Simulation summary

SevenNet-0 (machine-learned potential) run on AsHf4Ni (P4/mcc, tetragonal) finished: cell volume per atom = 18.5 Å3/atom
DFT (r2SCAN) run on GeMnO4Rb (Pna21, orthorhombic) finished: calculated k-mesh bandgap (can be wider than the actual bandgap, values under 0.1 eV given as 0) = 1.30 eV
DFT (r2SCAN) run on GaMnPt2 (Fm-3m, cubic) finished: formation energy = -0.65 eV/atom
DFT (r2SCAN) run on CaNiO2 (P4/mmm, tetragonal), at a pressure of 12 GPa (remark: doubtful) finished: spin polarization near the Fermi level = -51.29 %
r2SCAN+D4 run on AuSe2Br6 (P-1) finished: density of states within about 0.2 eV of the Fermi energy = 0.340 states/eV per atom
HSE06+D3 run on beta-GaSe (P63/mmc), +0.5% uniaxial strain along [0001] finished: unit-cell parameter a = 3.763 Å, lattice constant c = 16.47 Å, calculated density = 4.892 g/cc, mean distance to the closest neighbouring atom = 2.454 Å, shortest Ga–neighbor distance in the first coordination shell = 2.450 Å, longest Ga bond length in the first coordination shell = 2.459 Å [experiment: unstrained GaSe (hexagonal, P63/mmc): a = 3.755, c = 15.94 Å, density = 5.03 g/cm³]
rVV10 run on AgBrPbSe (P4/nmm, tetragonal) finished: calculated band-gap energy = 0.00 eV
MACE-MPA-0 (machine-learned potential) run on Sc3AlO (Pm-3m), -3% biaxial strain in the (111) plane finished: cell volume per atom = 16.2 Å3/atom